First-principles data

1. PbSe₄Sn₃, 2D slab: PBEsol ΔE_mix vs. isostructural 2D SnSe and 2D PbSe 2.280 meV/atom